Calculated properties

hexagonal Hf3CuAl3Ge2 (space group P-62m, no. 189) by DFT-r2SCAN → electrons per atom (filled shells, Hf 5d) 3.3, band centre from the Fermi level (filled shells, Hf 5d) -2.85 eV, electrons per atom (filled shells, Cu 3d) 9.6, band centre from the Fermi level (filled shells, Cu 3d) -4.67 eV, electrons per atom (filled shells, Al 3p) 2.3, band centre from the Fermi level (filled shells, Al 3p) -4.43 eV